First-principles data

Calculations on a (100) slab of tetragonal Nb2RuSi2 (niobium ruthenium silicide) (space group P4/mbm, tetragonal) (6.1 Å slab) with PBEsol+DMFT yield a largest screened d-shell local moment in the paramagnetic phase of 0.151 μB, a largest instantaneous d-electron local moment of 1.764 μB and a mass enhancement m*/m of 1.121.
With r2SCAN+D3(BJ), we obtain for monoclinic HfVS2Se2 (space group Cm, monoclinic) a lattice constant a of 13.44 Å, a cell parameter along the b axis of 3.522 Å, a lattice constant c of 6.101 Å, a crystallographic density Dx of 5.824 g/cc, a ⟨dNN⟩ of 2.467 Å and a lattice parameter β (conventional cell) of 116.9 deg.
With r2SCAN+rVV10, we obtain for orthorhombic ordered Ba0.5Sr0.5Al(110) (space group Cmcm, orthorhombic) (13.1 Å slab) a density of electronic states g(E) within roughly 0.2 eV on either side of the Fermi level of 0.903 states/eV per atom.
Calculations on a (10-10) slab of rhombohedral Zr3O (zirconium oxide) (space group R-3c, rhombohedral) (8.1 Å slab) with vdW-DF-cx yield a calculated band-gap energy of 0.0 eV.
With BEEF-vdW, we obtain for a (0001) thin film of V (vanadium) (around 11 Å in thickness) a density of electronic states g(E) within roughly 0.2 eV on either side of the Fermi level of 1.548 states/eV per atom.
Calculations on orthorhombic intermetallic SrPdNiGa5 (space group Imm2, orthorhombic) with DFT-LDA yield a density of electronic states g(E) within roughly 0.2 eV on either side of the Fermi level of 0.299 states/eV per atom.
With r2SCAN meta-GGA, we obtain for substitutional P on the Sb site in monoclinic Zr5TaSb2 (zirconium tantalum antimonide) (space group C2/c, monoclinic) (substituted fraction x = 1/8) a density of electronic states g(E) within roughly 0.4 eV on either side of the Fermi level of 0.781 states/eV per atom.
With HSE06 hybrid DFT, we obtain for orthorhombic intermetallic Ta2Co3 (space group Fdd2, orthorhombic) a density of electronic states g(E) within roughly 0.4 eV on either side of the Fermi level of 0.545 states/eV per atom.
Calculations on tetragonal intermetallic Ti2WCu(110) (space group P4/mmm, tetragonal) (6.7 Å slab) with DFT (PBEsol) yield a calculated band-gap energy of 0.0 eV.
Calculations on substitutional P on the O site (site 1 of 4) in monoclinic La2TaNbO8 (lanthanum tantalum niobium oxide) (space group P2, monoclinic) (dopant: P, 12.5%) with optB88-vdW yield a net spin magnetisation per cell of 1 μB and a largest local spin magnetic moment μ_spin of 0.562 μB.
With HSE06 hybrid DFT, we obtain for Ag3La2GaO6 (space group C2/m) (remark: doubtful: the cell and its end members may not have kept one structure) a mixing enthalpy with respect to R-3m AgGaO2 and R-3m AgLaO2 of 100.2 meV per atom.
Calculations on a (11-20) slab of rhombohedral Hf2GaN (hafnium gallium nitride) (space group R3m, rhombohedral) (4.8 Å slab) with HSE06 hybrid DFT (remark: doubtful: it includes the strain energy of another functional's geometry) yield a surface formation energy of 2.0 J m-2.
Calculations on tetragonal K2AsOF5 (space group I4mm, tetragonal) with OFR2 yield a calculated band-gap energy of 3.4 eV.
Calculations on orthorhombic intermetallic Ir3RhAl12 (space group Imm2, orthorhombic) with r2SCAN meta-GGA yield a density of electronic states g(E) within roughly 0.4 eV on either side of the Fermi level of 0.192 states/eV per atom and a mixing enthalpy with respect to P63/mmc IrAl3 and P63/mmc RhAl3 of 2.190 meV per atom.
With HSE06 hybrid DFT, we obtain for a neutral Cs vacancy in orthorhombic intermetallic CsNa2Bi (space group Pmmn, orthorhombic) (32-atom supercell) a calculated largest gap near EF of 0.508 eV and a calculated energy of the lowest unoccupied state relative to the highest occupied state of 0.000 eV.
Calculations on a (010) slab of orthorhombic In2AlSb3 (indium aluminum antimonide) (space group Imm2, orthorhombic) (20.3 Å slab) with HSE06@PBE yield a calculated band-gap energy of 1.1 eV.
With OFR2, we obtain for monoclinic CsAuNH3 (space group C2/c, monoclinic) a calculated largest gap near EF of 0.656 eV and a calculated energy of the lowest unoccupied state relative to the highest occupied state of 0.656 eV.
With DFT (PBEsol), we obtain for a (11-20) slab of rhombohedral Cr2AlC (chromium aluminum carbide) (space group R-3m, rhombohedral) (8.4 Å slab) a work function of 4.1 eV.
Calculations on a neutral Se vacancy in tetragonal TlCuMnSe2 (thallium copper manganese selenide) (space group I-4m2, tetragonal) (25-atom supercell) with TM (remark: not the ground state) yield a net spin magnetisation per cell of 25 μB and a largest local spin magnetic moment μ_spin of 4.263 μB.
With PBEsol+DMFT, we obtain for substitutional Ta on the Sc site in tetragonal intermetallic Sc2Pt9Ni (space group P4/mmm, tetragonal) (substituted fraction x = 1/4) a largest screened d-shell local moment in the paramagnetic phase of 0.597 μB and a largest instantaneous d-electron local moment of 1.100 μB.
With HSE12, we obtain for orthorhombic ordered Mg0.5Zn0.5O(100) (space group Pmma, orthorhombic) (14.8 Å slab) an E_vac − E_CBM of 1.9 eV.
Calculations on cubic LaOH(110) (space group F-43m, cubic) (7.9 Å slab) with HSE06 hybrid DFT yield an ionization potential of 5.1 eV.
Calculations on the (100) surface of LaCuNiGe2 (space group I-4m2) (6.3 Å film) with WC (remark: doubtful) yield a density of electronic states g(E) within roughly 0.2 eV on either side of the Fermi level of 0.682 states/eV per atom.
Calculations on hexagonal intermetallic MoPt3 (space group P63/mmc, hexagonal) with TM yield an enthalpy of formation of -0.2 eV per atom.
Calculations on PtSnTe (space group Pca21) with HSE12 yield a density of electronic states g(E) within roughly 0.4 eV on either side of the Fermi level of 0.052 states/eV per atom.
With r2SCAN meta-GGA, we obtain for monoclinic RbBS3(001) (space group P21/c, monoclinic) (5.6 Å slab) a surface formation energy of 0.3 J m-2.
Calculations on orthorhombic AlIn3SbTe3 (space group Immm, orthorhombic) with WC yield a density of electronic states g(E) within roughly 0.4 eV on either side of the Fermi level of 0.348 states/eV per atom.
With r2SCAN+rVV10, we obtain for substitutional Sr on the Ba site (11-fold site) in triclinic Ba2PN3 (space group P-1, triclinic) (substituted fraction x = 1/12) a substitution energy E_sub of -0.2 eV.
With PET-OMat-S (machine-learned potential), we obtain for a neutral Mo-on-Ti antisite in tetragonal intermetallic TiMoSn (space group I4/mmm, tetragonal) (vs. pure elements, 30 atoms/cell) a formation energy of 0.9 eV.
Calculations on orthorhombic intermetallic Pd2Al(001) (space group Pnma, orthorhombic) (15.6 Å slab) with r2SCAN meta-GGA yield a ⟨dNN⟩ of 2.519 Å, a vertical distance between the film's topmost and bottommost nuclei of 14.30 Å and a minimum interatomic distance of 2.439 Å.
With r2SCAN meta-GGA, we obtain for a (111) slab of cubic NiGe2 (nickel digermanide) (space group Fm-3m, cubic) (13.1 Å slab) a density of electronic states g(E) within roughly 0.2 eV on either side of the Fermi level of 0.425 states/eV per atom.
Calculations on a neutral Ir vacancy in rhombohedral MgIrZn2O6 (magnesium iridium zinc oxide) (space group R3, rhombohedral) (40-atom supercell) with HSE06 hybrid DFT (remark: doubtful: the run may have ended in a false, metastable or unconverged electronic or spin state) yield a density of electronic states g(E) within roughly 0.4 eV on either side of the Fermi level of 0.318 states/eV per atom.